Within HSEsol, a (001)-oriented Ag8Zn2Ga surface in C2/m, no. 12 (slab thickness = 12.2 Å) is found to have a density of electronic states g(E) within roughly 0.2 eV on either side of the Fermi level of 0.308 states/eV per atom. Within HISS, a (110)-oriented W4Cr5 surface in I4/mmm, no. 139 (slab thickness = 12.6 Å) is found to have a density of electronic states g(E) within roughly 0.2 eV on either side of the Fermi level of 0.500 states/eV per atom. A film, in (11-20) orientation, of TiMoC (ca. 8 Å thick, outermost titanium exchanged for aluminum) was studied in DFT (PBEsol), where its density of electronic states g(E) within roughly 0.2 eV on either side of the Fermi level equals 0.822 states/eV per atom. Within r2SCAN meta-GGA, a (110)-oriented CrMn2Co surface in P4/mmm, no. 123 (slab thickness = 6.0 Å) (remark: doubtful) is found to have a density of electronic states g(E) within roughly 0.2 eV on either side of the Fermi level of 0.604 states/eV per atom, an electron spin polarization in an energy window around EF of -29.06 % and a highest spin moment of any atom of 3.427 Bohr magnetons. A film, in (010) orientation, of TiPt2 (ca. 8 Å thick, outermost platinum exchanged for silver) was studied in DFT (PBEsol), where its density of electronic states g(E) within roughly 0.2 eV on either side of the Fermi level equals 0.840 states/eV per atom, its electron spin polarization in an energy window around EF equals 8.36 % and its highest spin moment of any atom equals 0.661 Bohr magnetons. Within DFT (PBEsol), a (100)-oriented Sr2Pd surface in I4/mcm, no. 140 (slab thickness = 7.4 Å) is found to have a density of electronic states g(E) within roughly 0.2 eV on either side of the Fermi level of 0.483 states/eV per atom. Within optB86b-vdW, MgScRhPd in F-43m, no. 216 is found to have a density of electronic states g(E) within roughly 0.2 eV on either side of the Fermi level of 0.510 states/eV per atom and an avg. Fermi velocity vF of 4.125 10⁵ m/s. Ta3Mo in P21/m was studied in DFT-LDA, where its density of electronic states g(E) within roughly 0.2 eV on either side of the Fermi level equals 0.904 states/eV per atom. a (10-10)-oriented V2Ru surface in P-3m1, no. 164 (slab thickness = 10.9 Å) was studied in r2SCAN meta-GGA, where its density of electronic states g(E) within roughly 0.2 eV on either side of the Fermi level equals 0.854 states/eV per atom. Ba2Pd6CuP in R-3m, no. 166 was studied in DFT-LDA, where its density of electronic states g(E) within roughly 0.2 eV on either side of the Fermi level equals 0.270 states/eV per atom. a (010)-oriented TaWMo2 surface in Immm, no. 71 (slab thickness = 4.5 Å) was studied in HSE06 hybrid DFT, where its density of electronic states g(E) within roughly 0.2 eV on either side of the Fermi level equals 1.020 states/eV per atom. Within HSE06 hybrid DFT, Ti2Ru3Al in P4/mmm, no. 123 is found to have a density of electronic states g(E) within roughly 0.2 eV on either side of the Fermi level of 0.250 states/eV per atom. Within DFT (PBEsol), a (110)-oriented Co3Ga2 surface in P4/mmm, no. 123 (slab thickness = 4.0 Å) is found to have a density of electronic states g(E) within roughly 0.2 eV on either side of the Fermi level of 1.373 states/eV per atom, an electron spin polarization in an energy window around EF of -63.55 % and a highest spin moment of any atom of 1.834 Bohr magnetons. NiSbO2 in C222_1, no. 20 was studied in PBEsol+U, where its density of electronic states g(E) within roughly 0.2 eV on either side of the Fermi level equals 0.075 states/eV per atom, its electron spin polarization in an energy window around EF equals -81.78 % and its highest spin moment of any atom equals 0.985 Bohr magnetons. The (010) surface of TiAlNb2C4 in C2/m (7.7 Å film) was studied in r2SCAN meta-GGA, where its density of electronic states g(E) within roughly 0.2 eV on either side of the Fermi level equals 0.316 states/eV per atom. Within optPBE-vdW, a (100)-oriented CrCoPt2 surface in I4/mmm, no. 139 (slab thickness = 5.6 Å) (remark: not the ground state) is found to have a density of electronic states g(E) within roughly 0.2 eV on either side of the Fermi level of 1.511 states/eV per atom, an electron spin polarization in an energy window around EF of 12.98 % and a highest spin moment of any atom of 3.098 Bohr magnetons.